formula & symmetry & theory & result & experiment \\
\hline
LaOI & Imm2 & r²SCAN+rVV10 & D_calc 5.84 g/cm^3; E_hull (compound itself excluded from the hull) 29 meV/atom; cohesive energy Ec 5.92 eV/atom; DOS at the Fermi level 0.00 per eV per atom & - \\
lithium oxide (Li₉O₄) & P3̄1m & r2SCAN meta-GGA & D_calc 1.89 g/cm^3; E_hull (compound itself excluded from the hull) 49 meV/atom; cohesive energy Ec 3.75 eV/atom & - \\
rock-salt BaSe & Fm-3m & r²SCAN+rVV10 & D_calc 4.98 g/cm^3; E_hull (compound itself excluded from the hull) -340 meV/atom; cohesive energy Ec 4.86 eV/atom & density 5.02 g/cm³ (cubic, 298 K), cohesive energy 800 kJ/mol, or 4.15 eV per atom (heats of formation) \\
Ca3VO4 & Pm-3m & r²SCAN+U & D_calc 3.80 g/cm^3; E_hull (compound itself excluded from the hull) 71 meV/atom & - \\